DFT results

## Ca6SeTe2S3 [C2]
PBEsol+D3(BJ) results
remark: doubtful: it includes the strain energy of another functional's geometry
excess enthalpy over a mechanical mixture of C2/m Ca6SeTe5 and C2/m Ca6SeS5: 45.52 meV atom⁻¹